Computed values

compound, symmetry, case, functional, calculated electronic band gap [eV], experiment
Mg3RhCu2 intermetallic, No. 164, "(10-10) slab, 7.6 Å film", BEEF-vdW, 0.00, -
VW8 intermetallic, No. 139, "(100) slab, 14.1 Å film", HSE06, 0.00, -
Ti2Te3 (titanium telluride), No. 12, "(100) slab, 6.0 Å film", HSE06, 0.44, -
ZrCuSn intermetallic, No. 186, -, HISS, 0.00, -
Fe4Pt3Ni intermetallic, No. 123, "(110) slab, 7.5 Å film", SOGGA, 0.00, -
NbCuAl intermetallic, No. 107, "(100) slab, 7.2 Å film", HISS, 0.00, -
HfTaGe, I4/mmm, "(001) surface, 14.6 Å film", HSE06, 0.00, -
Ba2TiSnO6, Fm-3m, -, PBEsol, 2.98, -
Rb3RhH6 (rubidium rhodium hydride), No. 225, "(110) slab, 6.1 Å film", HSE06, 2.97, -
SrRhGa intermetallic, No. 129, "(100) slab, 13.1 Å film", PBEsol, 0.00, -
NbNiAl2, I-4m2, -, HSE06, 0.00, -
AuCu3In intermetallic, No. 74, -, HSE06, 0.00, -
Be2Mg5ZnS8 (beryllium magnesium zinc sulfide), No. 5, -, HSE06, 4.46, -
Y3IrO (yttrium iridium oxide), No. 63, "(100) slab, 5.5 Å film", HSE06, 0.00, -
MgCd3Zn2S6 (magnesium cadmium zinc sulfide), No. 157, "(10-10) slab, 6.0 Å film", HSE12, 3.81, -
Rh4Al intermetallic, No. 87, "(110) slab, 8.4 Å film", HSE06, 0.00, -
Zr2TiS4Se2, Cm, -, HSE03, 0.89, -
Hf2TaMoSi2 (hafnium tantalum molybdenum silicide), No. 31, "(100) slab, 5.3 Å film", HSE06, 0.00, -
MgNi5 intermetallic, -, "(010) slab, about 11 Å thick, with Pt for the outermost Ni", PBEsol+SOC, 0.00, -
Mg4SnGeO8, No. 8, -, HSE06, 4.72, -
BaPt2As2 (barium platinum arsenide), No. 139, "(100) slab, 6.7 Å film", HSE06, 0.00, -
GaBP2, No. 65, -, HSE06, 1.06, -
Ba4Sr4Ca5 intermetallic, No. 87, "(100) slab, 7.4 Å film", HSE06, 0.00, -
fluorite-type PtSn2, Fm-3m, "(311) surface, 7.8 Å film", r2SCAN+rVV10, 0.00, -
La2PdAs, Cmcm, "(001) surface, 6.5 Å film", r²SCAN, 0.00, -
U2W intermetallic, No. 139, "(100) slab, 8.5 Å film", r²SCAN, 0.00, -
In2Sb2S3Te3, No. 6, "two-dimensional structure, 1 layer", MGGAC, 0.00, -
Y3Ni2CuAl3 intermetallic, No. 189, -, HSE06, 0.00, -
Nb4SnC2S, P-6m2, "(11-20) surface, 4.9 Å film", r²SCAN, 0.00, -
Mn2CoZn intermetallic, No. 99, -, HSE06, 0.00, -
MgCe intermetallic, No. 221, -, HISS, 0.00, "band gap = 0 eV (CsCl type, a metal, no gap)"
CsK2Au2, Cmc21, -, HSE06, 0.00, -